Simulation summary

monoclinic LaGaTiO$_5$ (C2/c, no. 15), mobile holes (h⁺) by HSE06 + SOC → highest power factor over relaxation time (300 K) 19 ×10¹⁰ W/(m K² s), highest power factor over relaxation time (600 K) 37 ×10¹⁰ W/(m K² s), highest power factor over relaxation time (900 K) 43 ×10¹⁰ W/(m K² s)
Ba3(BO3)2 (R-3c), electrons by r²SCAN + SOC → highest power factor over relaxation time (with a coefficient of at least 100 microvolt per K, 300 K) 20 ×10¹⁰ W/(m K² s)
orthorhombic YAuTe$_2$ (Amm2, no. 38), conduction electrons by r²SCAN + SOC (remark: The undoped crystal's own electrons and holes change the coefficient by 10 μV/K or more up to 10²¹ per cm³ at 300 K, up to 10²¹ at 600 K and up to 10²¹ at 900 K, and the second set's often at heavier doping and lower temperature too. Those values hang on the overlap, and on giving electrons and holes the same relaxation time. r2SCAN can close a real gap. HSE06 gives these bands no gap) → highest power factor over relaxation time (300 K) 0.085 ×10¹⁰ W/(m K² s), highest power factor over relaxation time (600 K) 0.30 ×10¹⁰ W/(m K² s), highest power factor over relaxation time (900 K) 0.73 ×10¹⁰ W/(m K² s)
monoclinic Au$_2$P$_3$ (C2/m, no. 12), conduction electrons by HSE06 + SOC → highest power factor over relaxation time (300 K) 1.6 ×10¹⁰ W/(m K² s), highest power factor over relaxation time (600 K) 5.1 ×10¹⁰ W/(m K² s), highest power factor over relaxation time (900 K) 15 ×10¹⁰ W/(m K² s)